Computed values

When a C atom (in C4H4S; bonded to H and 2 C, and to Rh of the surface; one of 2 alike) of reacted thiophene (rearranged) on bare Rh(111) slab (surface coverage 1.01 nm⁻²) is calculated with r2SCAN on r2SCAN+rVV10 geometries (remark: other products may be lower), the ground-state partial charge on C from Bader analysis is -0.14 e, the C Bader charge (core-hole state, incl. hole charge) is -1.18 e, the adsorbate Bader electron gain in the core-hole state (overstates charge transfer) is 0.90 and the range (max − min) of C 1s shifts over like atoms in the initial-state approximation is 0.27 eV.